DFT results

In2PAs (space group P-4m2) by GFN1-xTB (tight binding) -> average volume per atom 27.2 A^3/atom